r²SCAN gives the (101) surface of BaPd4Ge4 [I4/m] (8.3 Å film) a work function φ of 3.0 eV.
r²SCAN+SOC predicts that the (101) surface of Nb5Ga3 [I4/mcm] (9.0 Å film) has a work function φ of 4.1 eV.
HSE gives the (010) surface of BaRu2Ge2 [Fddd] (10.5 Å film) a work function φ of 3.8 eV.
HSE predicts that the (101) surface of Al8Si [I4/mmm] (3.6 Å film) has a work function φ of 4.5 eV.
HSE gives a Cl substitutional on Te (Cl_Te) (next to 1 Pt and 2 V) in a sheet of PtV2Te6 (1 in 18) a work function φ of 5.4 eV.
LDA predicts that the (10-10) surface of Sc3O [R-3c] (6.4 Å film) has a work function φ of 3.1 eV.
HSE predicts that a thin film exposing the (10-10) face of BaRh2In (about 12 Å thick (on the ordered crystal's own axes), with Cu for the outermost Rh) has a work function φ of 3.2 eV.
r²SCAN gives the (010) surface of MgCdTe2 [C2/m] (6.3 Å film) a work function φ of 4.8 eV.
GGA-PBEsol predicts that the (010) surface of Ru3Pt2Ni [Cm] (5.4 Å film) (remark: doubtful) has a work function φ of 4.9 eV.
LDA gives the (001) surface of aluminium (Al) [P4_132] (8.7 Å film) a work function φ of 4.3 eV. Measurements on Al (fcc, Fm-3m) find a work function of 4.41 eV ((001) face).
rVV10 gives a sheet of HfZr2Se2Te4 [Cm] (1 layer) a work function φ of 4.9 eV.
HISS predicts that the (11-20) surface of TiNiAl2 [P3m1] (8.4 Å film) has a work function φ of 3.5 eV.
LDA predicts that a (110) film of SrSc4Zn5 (about 7 Å thick (on the ordered crystal's own axes), with Ba for the outermost Sr) has a work function φ of 2.6 eV.
r²SCAN+SOC gives the (010) surface of V3Mo [Cmcm] (4.2 Å film) a work function φ of 4.5 eV.
r²SCAN gives the (100) surface of SrScAs [I4/mmm] (4.4 Å film) a work function φ of 2.9 eV.
r²SCAN+SOC predicts that the (111) surface of Zr2Ir6B [Fm-3m] (4.6 Å film) has a work function φ of 4.9 eV.
HSE gives a thin film exposing the (010) face of Y3FeAg (about 8 Å thick (on the ordered crystal's own axes), with Cu for the outermost Ag) (remark: doubtful) a work function φ of 2.9 eV.
LDA gives the (010) surface of TiSi [Cmcm] (9.3 Å film) a work function φ of 3.8 eV.
TASK gives the (110) surface of TiPdCuIn [F-43m] (6.7 Å film) a work function φ of 4.1 eV.
r²SCAN predicts that the (100) surface of BaIrSnGe [P4/nmm] (8.4 Å film) has a work function φ of 2.9 eV.
HSE predicts that the (010) surface of CaMn2Bi2 [P2_1/m] (6.1 Å film) (remark: not the ground state; doubtful) has a work function φ of 3.3 eV.
mBEEF gives the (110) surface of Ni4Si [I4/m] (7.7 Å film) a work function φ of 4.4 eV.
GGA-PBEsol gives a (10-10) film of Sc3Ru2NiSn3 (about 13 Å thick (on the ordered crystal's own axes)) a work function φ of 4.0 eV.
r²SCAN+D3(BJ)-ATM gives the (001) surface of Ti2Nb3N5 [C2/m] (19.4 Å film) a work function φ of 3.2 eV.
r²SCAN gives the (11-20) surface of Hf2GaN [R3m] (9.5 Å film) a work function φ of 3.4 eV.
r²SCAN gives the (010) surface of Hf2TiCrC4 [C2/m] (6.3 Å film) (remark: doubtful) a work function φ of 3.5 eV.
MS-B86bl predicts that the (110) surface of InAu2Sb [P4/mmm] (11.2 Å film) (remark: doubtful) has a work function φ of 4.3 eV.
r²SCAN+D3(BJ)-ATM gives the (11-20) surface of ordered Sc0.25In0.5Al0.25N [R3m] (4.7 Å film) a work function φ of 4.4 eV.
r²SCAN+D3(BJ) gives a 2D form of TaMoTe4 [Pmn2_1] (1 layer) (remark: doubtful) a work function φ of 5.0 eV.
r²SCAN gives the (110) surface of ordered Ba0.5Sr1.5Zn [P4mm] (8.3 Å film) a work function φ of 2.7 eV.
vdW-DF gives the (10-10) surface of Nb3V3Pt2 [R32] (10.1 Å film) a work function φ of 3.7 eV.
HSE12s gives the (10-10) surface of Zr3Pt2AuAl3 [P-62m] (11.8 Å film) a work function φ of 3.6 eV.